amorphous SiO2 with 4.1 OH per nm², intact adsorbed SiMe3(NHSiMe3), coverage 0.69 per nm² | r2SCAN on r2SCAN+rVV10 geometries (remark: one small patch, and a learned potential made the glass; the surface is metastable, as it has a lower form) | shift of the vacuum level by the adsorbate (relative to the adsorbate-free surface): -0.27 eV
non-crystalline Ga-Zn oxide of metal composition Ga:Zn = 1:1, Ga atom (bonded to 4 O; 3.73 Å from the defect) at an O vacancy holding one H (charge -1; as H on metal; the missing O was bonded to 2 Ga and 1 Zn; nearest metals Ga at 1.9 Å, Zn at 1.9 Å, Ga at 2.4 Å, Zn at 3.2 Å and Ga at 3.3 Å) | DFT-r2SCAN (remark: such values missed their lab check; a learned potential made the glass; metals trap two of the electrons, and in HSE06 such forms are almost never as stable as charge +1) | quadrupole coupling C_Q of ⁷¹Ga: 15.3 MHz | field-gradient asymmetry η: 0.48
β-Si3N4 (space group P63/m), interstitial B, charge +1 | HSE06 (partly with r2SCAN force constants) + T-matrix (remark: not checked against measurements; the defect's scattering is probably a little low; a weak resonance can come from the cell's size; this method makes the pure crystal's conductivity far too high) | resonant phonon-scattering frequency: 5.2 THz
bare TiN(100) slab, reaction MoCl5 → MoCl4* + Cl* at a full inhibitor layer of butanethiol (bound by BuSH → C4H9S* + ½ H2; 5.6 per nm²), A = 1.78 nm², P = 10 Pa | transition-state theory on rev-vdW-DF2//r2SCAN+rVV10 (remark: not checked against measurements; from a constrained structure, not a true saddle; other bonds change too; the adsorbed precursor is ionized, so this holds only at about one per cell; the inhibitors move aside, over an unknown barrier; the reference layer relaxed to a lower form; the top may be a constrained point on the way into the layer; with estimated vibrations) | Arrhenius activation energy of the reaction from the adsorbed state (400 °C): 2.94 eV | log10 of the rate constant of the reaction from the adsorbed state in s⁻¹ (400 °C): -9.8 | log10 of the forward rate per site in s⁻¹, ignoring the reverse reaction (400 °C): -17.9
reaction TiI4* + Si* → TiI3* + SiI* on Si-terminated C49-TiSi2(021) (axes a < c < b) | harmonic transition-state theory on rev-vdW-DF2 (remark: this method missed its lab check on barriers; the surface itself rearranges) | log10 of the forward rate constant in s⁻¹ (200 °C, per site at unit coverages): 8.0 | log10 of the forward rate constant in s⁻¹ (300 °C, per site at unit coverages): 8.7 | log10 of the forward rate constant in s⁻¹ (400 °C, per site at unit coverages): 9.3 | log10 of the backward rate constant in s⁻¹ (300 °C, per site at unit coverages): 5.2
antipolar orthorhombic (Pbca) ZrO2 with Al on 12.5% of the cation sites and Nb on 12.5% of the cation sites, stress-free, one quasi-random Zr24Al4Nb4O64 cell | r2SCAN+rVV10 (remark: not checked against measurements) | shortest edge of the pseudocubic cell: 4.964 Å | middle edge of the pseudocubic cell: 5.036 Å | longest edge of the pseudocubic cell: 5.190 Å
N_O in amorphous In-Ga oxide (In:Ga = 1:2), O site with d(O–Ga) = 1.84 Å and d(O–In) = 2.11, 2.19 Å in the defect-free cell | DFT-r2SCAN (remark: a learned potential made the glass; not checked against measurements, and a related check on crystals missed; a single hole may be bound too weakly; one site in one model) | transition level below conduction band (0/-1): 0.73 eV | transition level above valence band (0/-1): 1.26 eV
otherwise H-covered Si(001)-2×1, reaction CH2CH(CH3)2* → H* + CH2C(CH3)2(g) (β-hydride elimination; the group's β H atom goes to the Si atom that bore the alkyl) at the two atoms of one dimer (Si-CH2CH(CH3)2 and Si-H), 2.36 nm² cell | transition-state theory on rev-vdW-DF2//r2SCAN+rVV10 (remark: not checked against measurements) | log10 of the rate constant of crossing the barrier in s⁻¹ (400 °C): -6.2 | log10 of the rate constant of crossing the barrier in s⁻¹ (600 °C): -1.7 | log10 of the rate constant of crossing the barrier in s⁻¹ (800 °C): 1.1 | log10 of the rate constant of crossing the barrier in s⁻¹ (1000 °C): 3.1
near-interface Ga dangling bond backed by three N, Si3N4 on the polar faces of Al0.25Ga0.75N, 0.6 Å into the Al0.25Ga0.75N from interface 1, the metal face, (0001), of Al0.25Ga0.75N against Si3N4, Fermi level at the VBM of Al0.25Ga0.75N, against H2 molecules | DFT-r2SCAN (remark: one site in one model; the defect moves or rebonds away from this site; not checked against measurements) | formation energy from the H-passivated site (charge -1): 3.04 eV
the gas-phase dissociation ReMe3 → ReMe2 + CH3 | PBE0-D3(BJ)//ωB97X-D3(BJ) (remark: not checked against measurements) | bond dissociation energy at 0 K: 2.68 eV
the aqueous equilibrium [TaF6]⁻ + F⁻ ⇌ [TaF7]²⁻ | PBE0-D3(BJ)/SMD//B3LYP-D4 with 12 explicit outer waters (remark: the same calculation in ωB97M-V/SMD missed its lab check; the method's mean absolute error on like measurements is 2.2 log units) | log10 of the binding constant at 25 °C: -0.3
orthorhombic NiSi (space group Pnma), boron atoms randomly occupying silicon lattice sites, 12.0 defects per 100 lattice sites, i.e. 24% of the Si sublattice, static lattice, directionally averaged | r2SCAN + Kubo-Greenwood on PBEsol geometries (remark: not checked against measurements; a cell changed shape, which a film might not allow) | residual resistivity: 27.5 μΩ cm | residual resistivity per defect concentration: 2.3 μΩ cm per % of sites